Simulation summary

crystal  system  functional  remark  result
isolated slab with 8 metal-atom layers built from bulk ferroelectric Pca21 ZrO₂ in the (101) orientation  P along c, 2 F⁻ adsorbed on the P+ surface and 2 F substituting for O on the P− surface per 37 Å²  r2SCAN+rVV10  not checked against measurements  percent change in the distance between cation planes 1 and 2 with respect to the bulk (counting from the positively polarized surface) -8.6 %; percent change in the distance between cation planes 2 and 3 with respect to the bulk (counting from the positively polarized surface) 4.5 %; percent change in the distance between cation planes 3 and 4 with respect to the bulk (counting from the positively polarized surface) -6.1 %; percent change in the distance between cation planes 4 and 5 with respect to the bulk (counting from the positively polarized surface) 2.0 %; percent change in the distance between cation planes 5 and 6 with respect to the bulk (counting from the positively polarized surface) -6.8 %; percent change in the distance between cation planes 6 and 7 with respect to the bulk (counting from the positively polarized surface) 4.5 %
isolated slab with 5 metal-atom layers built from bulk ferroelectric Pca21 Hf₀.₅Zr₀.₅O₂ in the (111) orientation  Ps along c, interleaved Hf and Zr atomic layers, double-sided H₂O adsorption, 1 per side per 45 Å² cell  r2SCAN+rVV10  not checked against measurements  percent change in the distance between cation planes 1 and 2 with respect to the bulk (counting from the positively polarized surface) -1.4 %; percent change in the distance between cation planes 2 and 3 with respect to the bulk (counting from the positively polarized surface) 0.8 %; percent change in the distance between cation planes 3 and 4 with respect to the bulk (counting from the positively polarized surface) 0.9 %; percent change in the distance between cation planes 4 and 5 with respect to the bulk (counting from the positively polarized surface) 0.4 %
isolated slab with 6 metal-atom layers built from bulk ferroelectric Pca21 HfO₂ in the (001) orientation  1 HF added per 26 Å² cell on each of the two surfaces, polar c axis, (+) and (−) faces those of the as-cut slab  r2SCAN+rVV10  not checked against measurements; the film left that phase as it relaxed, and what it became depends on the search  percent change in the distance between cation planes 1 and 2 with respect to the bulk (counting from the positively polarized surface) 3.1 %; percent change in the distance between cation planes 2 and 3 with respect to the bulk (counting from the positively polarized surface) 4.2 %; percent change in the distance between cation planes 3 and 4 with respect to the bulk (counting from the positively polarized surface) 3.6 %; percent change in the distance between cation planes 4 and 5 with respect to the bulk (counting from the positively polarized surface) 3.4 %; percent change in the distance between cation planes 5 and 6 with respect to the bulk (counting from the positively polarized surface) 2.5 %